Calculated properties

According to DFT (LDA), ordered LiBa₀.₅Sr₀.₅Sb (space group P3̄m1) has a computed band gap of 0.6 eV.
At the M05-2X level, CaSrSF₂ (space group P4/mmm) ((2+2) SL) shows a computed band gap of 6.4 eV.